Computed values

When an O atom (in OH; bonded to H, and to C of the surface; accepting an H bond from O, donating an H bond to O) of reacted H2O2 (split into CH4O (with CH3 from the slab, with no bond to the surface) and OH (on Si)) on trimethylsilylated α-cristobalite SiO$_2$(101) (2.4 OSiMe3/nm², 2.4 OH/nm²) (coverage = 0.61/nm2) is calculated with r²SCAN ΔSCF on r²SCAN+rVV10 geometries (remark: its lab check passed, but had no case like this; one of several forms of this termination; other products may be lower), the O 1s BE (vs. E$_{vac}$ of the adsorbate-free surface, one-point calibration to experiment) is 537.60 eV, the ΔBE(O 1s) vs. the substrate peak is 0.33 eV, the O 1s BE shift from the substrate line (initial-state part only) is -0.10 eV and the final-state (screening) contribution to the O 1s binding energy shift from the substrate line is 0.43 eV.
We ran DFT-HSE06 on magnesium at the hafnium position (MgHf) in HfZrO$_4$ [Pc] (polar orthorhombic phase, Hf and Zr in alternate (001) planes, charge -1, spin 1/2, about C1 symmetry, nucleus: O with 2 Hf at 2.03 to 2.21 Å and 1 Zr at 2.17 Å, 2.6 Å from the atom with the most spin) and found that its oxygen-17 hyperfine interaction tensor eigenvalue closest to zero is -1.37 MHz, its ¹⁷O HFC principal value A$_{ii}$ (second largest in magnitude) is -1.58 MHz, its largest-magnitude principal value of the ¹⁷O hyperfine tensor is -37.7 MHz and its core spin-polarisation contribution to A$_{iso}$(¹⁷O) is 10.1 MHz.
We ran B2GP-PLYP-D3(BJ)//ωB97X-D3(BJ) on the gas-phase DEA channel Co(SiCl$_3$)(CO) + e⁻ → Co(SiCl$_3$)⁻ + CO (remark: not checked against measurements; a ground state's spin is unsure) and found that its thermodynamic threshold (T = 0 K) is -0.03 eV.
When OH(ads) on Cu(111) (surface cell area 0.9 nm²) is calculated with r²SCAN+rVV10//rev-vdW-DF2, the adlayer formation energy per adsorbate at 1.1/nm², with gaseous H$_2$O and H$_2$ as reference states is -0.37 eV, the adlayer formation energy per adsorbate at 4.4/nm², with gaseous H$_2$O and H$_2$ as reference states is -0.26 eV, the adlayer formation energy per adsorbate at 6.7/nm², with gaseous H$_2$O and H$_2$ as reference states is -0.23 eV, the adlayer formation energy per adsorbate at 8.9/nm², with gaseous H$_2$O and H$_2$ as reference states is -0.20 eV, the adlayer formation energy per adsorbate at 13.3/nm², with gaseous H$_2$O and H$_2$ as reference states is 0.08 eV and the adlayer formation energy per adsorbate at 14.4/nm², with gaseous H$_2$O and H$_2$ as reference states is 0.20 eV.